Calculated properties

ωB97M-V//ωB97X-D3(BJ) run on gaseous Mn(NH2)(CO)3, name: amidotricarbonylmanganese (remark: a ground state's spin is unsure) finished: energy change on structural relaxation of the cation after vertical ionization = -1.39 eV
harmonic transition-state theory on RPBE//rev-vdW-DF2 run on reaction Al(C2H5)3* → Al(C2H5)2* + C2H5* on Al-terminated RuAl(100) precovered with 2.5 acac per nm², 1.61 nm² cell, acac: acetylacetonate (remark: may be too fast, as any rise to the separated fragments isn't counted) finished: log10 of the reactive sticking coefficient at 300 °C, neglecting site blocking by the layer = -32.0
RPBE//r2SCAN+rVV10 run on fluorinated (-111) surface of monoclinic ZrO2 with 18.0 F atoms per nm², reaction Zr(tfac)3* + F* → Zr vacancy + ZrF(tfac)3(g) (tfac = trifluoroacetylacetonate) at a top Zr atom (originally bonded to 6 F; already out on the surface, 6.4 Å from its lattice site), after surface restructuring, in a cell of 1.33 nm² (remark: not checked against measurements; crowded by its periodic images; includes a rearrangement of the surface; the surface has many rebuilt forms, and lower ones may exist; the surface is metastable, as it has a lower form) finished: energy required for desorption of the etch product = -0.28 eV
PBEsol on HSE06 geometries run on pseudomorphic Si0.5Ge0.5 on Si(001), Ge vacancy (charge -1; spin moment 1 μB; 7.8 Å into the Si0.5Ge0.5 from the interface; nearest its centre are Si at 1.9 Å, Si at 2.0 Å and Ge at 2.0 Å) in a stack (remark: atoms' shifts narrowly missed their lab check; one small model of the interface) finished: initial-state Ge 2p BE with the defect minus that without it, for one atom 4.4 Å from the defect center = -0.20 eV
HSE06-D3(BJ)//r2SCAN+rVV10 run on Ge(111), with one F on each top Ge atom, etch step (*Ge)GeF3 + H2O(g) → *GeH + GeF3(OH)(g) (H2O breaking the last Ge-Ge back bond; once the site has reacted with 2 F2), 1.25 nm² cell (remark: not checked against measurements; an adsorbed atom starts beneath the surface; may include the relief of strain in an etched pit; other bonds change too) finished: energy of reaction for infinitely separated reactants and products = 0.03 eV, adsorbed product complex energy with respect to the isolated reactants = -0.57 eV, energy required to desorb the volatile reaction product = 0.60 eV
LAK on r2SCAN geometries run on amorphous indium gallium zinc oxide with an atomic ratio of In:Ga:Zn = 3:1:1, O atom (bonded to 1 In and 2 Ga; 2.93 Å from the defect) at interstitial H (charge -1; as a hydroxyl; nearest metals In at 2.7 Å, In at 2.7 Å, In at 2.7 Å, In at 2.8 Å and Ga at 3.1 Å) (remark: such values missed their lab check; a learned potential made the glass; metals trap two of the electrons, and in HSE06 such forms are almost never as stable as charge +1; includes a lasting rearrangement of the glass) finished: electric quadrupole coupling constant C_Q of the O-17 nucleus = 4.73 MHz
rev-vdW-DF2 on r2SCAN+rVV10 geometries run on amorphous GeO2 network, one Ar atom (remark: not checked against measurements; a learned potential made the glass) finished: incorporation energy at the lowest-energy site (relative to the isolated gas species, negative if bound, median of 5 supercells) = -0.21 eV
DFT-PBEsol run on a-InGaZnO4 with 6.9 surface OH sites per nm², band of the O-H stretch of hydrogen-bonded OH bonded to Si (one mode per cell) at the reacting site after the step O-Si(SiCl3)Cl2* + H2O → O-Si(SiCl3)Cl(OH)* + HCl (earlier: Si2Cl6 binds at O-H and loses Cl as HCl; SiCl3 = trichlorosilyl), cell covering 1.2 square nanometres (remark: not checked against measurements; one small patch, and a learned potential made the glass; another conformer than in r2SCAN+rVV10; the product may have lower forms) finished: integrated IR absorption intensity per cell, polarised along the surface normal = 400 km/mol
ωB97M-V//r2SCAN+rVV10 run on α-AlF3(01-12) at its sixfold site, reaction Al(NH2)2* + F* + NH3(g) → Al(NH2)3* + HF(g) at a top Al atom (originally bonded to 6 F), 1.92 nm² cell (remark: not checked against measurements) finished: ΔE_rxn for the ligand-uptake step = 0.79 eV
DFT-r2SCAN run on zinc-blende SiGe in F-43m, O_i–B_Ge pair, an ordered alloy, charge -1, Cs symmetry, local vibrational mode: the highest of 11, shared by the defect's B and O finished: mode frequency (harmonic) = 1182 1/cm, harmonic wavenumber for a supercell of 64 lattice sites with single-k-point sampling = 1191 1/cm, harmonic frequency ω with the defect oxygen atom labeled as ¹⁸O instead of ¹⁶O = 1135 1/cm, harmonic LVM frequency for ¹⁰B instead of ¹¹B at the defect B site = 1195 1/cm, harmonic vibrational frequency with silicon-30 substituted for silicon-28 at a site 1.59 Å from the defect's oxygen atom = 1179 1/cm
DFT-r2SCAN run on Mo2C (dimolybdenum carbide) in Pbcn, Au impurity, Δμi ≤ 0 and vacancy E_f ≥ 0 as the only bounds on the rich limits, no limits from other compounds (remark: not checked against measurements) finished: equilibrium interstitial diffusion activation energy Q in the Mo-rich limit, measured from its lowest-energy site = 4.67 eV, equilibrium interstitial diffusion activation energy Q in the C-rich limit, measured from its lowest-energy site = 4.93 eV
r2SCAN-D4//rev-vdW-DF2 run on solid Fe2(C4H8S2)(CO)6 (C4H8S2 has SMILES CCC([S-])C[S-]), crystalline molecular solid, P-1, 4 formula units per primitive unit cell, crystallographic disorder removed in the model (remark: the same calculation in rev-vdW-DF2 missed its lab check on differences between like compounds) finished: electronic energy change on sublimation (no vibrational terms) = 97.0 kJ mol⁻¹, molar enthalpy of sublimation at T = 298 K, taken as the electronic sublimation energy minus 2RT = 92.0 kJ mol⁻¹, D4 dispersion contribution to the static sublimation energy = 64.5 kJ mol⁻¹